compound & space group & method & remark & result \\
\hline
hafnium zirconium titanium nitride (HfZr$_2$TiN$_4$) & Pmm2 & SevenNet-l3i5 (machine-learned potential) & without LO-TO splitting & highest optical phonon frequency at Γ 752 1/cm \\
YNiAgZn & R3m & SevenNet-l3i5 (machine-learned potential) & - & enthalpy of formation -0.31 eV/atom \\